Computed values

Calculations on the reaction MoBr4* + Si* → MoBr3* + SiBr* on Mo/Si-terminated tetragonal MoSi2(110) with rev-vdW-DF2 yield a d(Mo–Br) at the transition state for the bond being cleaved of 3.72 Å, a r(Br···Si) of the newly forming bond in the transition structure of 2.65 Å, a ν‡ (magnitude of the imaginary frequency, fixed slab) of 52 cm^-1, a q_ads(TS), net Bader charge of -0.94 e and an E_ZPE(TS) − E_ZPE(IS) of -0.02 eV.